Calculated properties

At the r2SCAN+rVV10 level, In2SbP (P-4m2) shows a bulk modulus of 56 GPa.

According to r2SCAN+U, YCrW₂O₈ (P2/c) has a bulk modulus of 178 GPa.

According to DFT-r2SCAN, Zr₄AlC₂Se (P6̄m2) has a bulk modulus of 142 GPa.

According to DFT-r2SCAN, Y7Au2Te2 (Imm2) has a bulk modulus of 64 GPa.

At the DFT-r2SCAN level, WAs₂ (C2/m) shows a bulk modulus of 160 GPa.

At the r2SCAN+U level, Y₂NiPdO₆ (P2₁/c) shows a bulk modulus of 187 GPa.

According to DFT-r2SCAN, CaRh₃O₄ (Pm3̄n) has a bulk modulus of 213 GPa.

At the DFT-r2SCAN level, Zr5Ga3S (P63/mcm) shows a bulk modulus of 124 GPa.

According to DFT-r2SCAN, AcSb₅O₁₂ (R3̄m) has a bulk modulus of 90 GPa.

At the DFT-r2SCAN level, Y2ScRh5B2 (P4/mbm) shows a bulk modulus of 169 GPa.

At the DFT-r2SCAN level, Sc₆RuSb₂ (P6̄2m) shows a bulk modulus of 81 GPa.

At the DFT-r2SCAN level, Ti4GaAlC2 (P-6m2) shows a bulk modulus of 149 GPa.

At the r2SCAN+rVV10 level, InMo₃Se₃ (P6₃/m) shows a bulk modulus of 46 GPa.

At the r2SCAN+rVV10 level, TaOF₃ (Cmcm) shows a bulk modulus of 77 GPa.

At the DFT-r2SCAN level, HfCuGaAl (Pmmm) shows a bulk modulus of 127 GPa.

At the DFT-r2SCAN level, epsilon-VO(PO₄) (Cc) shows a bulk modulus of 58 GPa.